First-principles data

We ran the RPA on formation and cohesion (on r²SCAN's orbitals) on HfZr$_2$C$_2$ in C2/c and found that its cohesive energy by the RPA is 7.33 eV per atom.
We ran r2SCAN meta-GGA on the (201) face of Dy$_2$Cu$_2$Sn in P4/mbm and found that its adsorption energy of whole H2O in r2SCAN is -0.98 eV.
We ran r2SCAN meta-GGA on Cr$_5$Ga in Cmmm and found that its energy of formation is -0.03 eV/atom.
We ran r²SCAN+D4 on platinum sesquisulfide (Pt$_2$S$_3$) in C2/m and found that its bulk modulus is 56 GPa.
When Ca3Cu2O5 in Immm is calculated with r²SCAN+rVV10, the computed band gap is 0.96 eV.
We ran r²SCAN, with faces that a learned potential relaxed and DFT didn't on KCu$_4$As$_2$ in R-3m and found that its formation energy of a 5 nm particle, from slabs that a learned potential relaxed and DFT didn't is -0.108 eV per atom.
We ran r2SCAN meta-GGA on HfNi$_{12}$Ga$_3$ in Im-3m and found that its shear modulus is 87 GPa and its Young's modulus is 228 GPa.
We ran r2SCAN meta-GGA on the (100) face of lithium calcium silicate (Li$_2$CaSiO$_4$) in I-42m and found that its surface energy is 1.18 J/m2.